Computed values

formula & space group & case & theory & remark & result \\
\hline
Sc5SiS5(20-1) & C2/m & Sc2S3-terminated, with Sc3SiS2 beneath & r2SCAN meta-GGA & - & work function 3.71 eV \\
chalcopyrite GaInP2 & - & Ga vacancy (V_Ga) & r2SCAN with HSE06 band edges & - & unpaired electrons (charge +3) 0.00; unpaired electrons (charge +1) 0.00; unpaired electrons (charge -1) 0.00; unpaired electrons (charge -2) 1; unpaired electrons (charge -3) 0.00 \\
aluminum(III) oxide & - & V_O migration, corundum, q=+2 & r2SCAN meta-GGA & not checked against measurements & migration barrier (one hop, over the shortest distance, 2.53 Å) 1.03 eV \\
IGZO & R3m & P replacing In (P_In), in the growth limit that most favours this defect & r2SCAN with HSE06 band edges & further charges may be stable & formation energy with Fermi level in mid gap 1.08 eV \\
ZnLa2BaO5 & I4/mcm & La vacancy (V_La), in the growth limit that most favours this defect & r2SCAN with HSE06 band edges & further charges may be stable & formation energy with Fermi level at valence band top (charge +1) 3.61 eV; formation energy with Fermi level at valence band top (charge 0) 4.25 eV; formation energy with Fermi level at valence band top (charge -2) 5.91 eV; formation energy with Fermi level at valence band top (charge -3) 7.04 eV \\
GaZn2AgSe4 & I-42m & H in an interstitial position (H_i) & r2SCAN with HSE06 band edges & - & transition level above valence band (+1/-1) 1.46 eV; transition level below conduction band (+1/-1) 0.38 eV \\
zirconium(IV) silicate & - & interstitial F diffusion, zircon-type, q=+1 & RPA+ on r2SCAN's orbitals & At the highest saddle the closed shell isn't the lowest electronic state; this method missed its lab check & migration barrier (along [0 1 0]) 1.83 eV \\
LaScP2O8(10-12) & P-3m1 & O-terminated, with PO3 beneath, from the bulk band edges & r2SCAN meta-GGA & - & electron affinity 3.10 eV \\